Simulation summary

Q: What does LDA give for CdHgSSe (space group #8) (remark: doubtful: it includes the strain energy of another functional's geometry)?
A: The energy of mixing from Hg2SSe and Cd2SSe in the R3m structure is 1.087 meV/atom.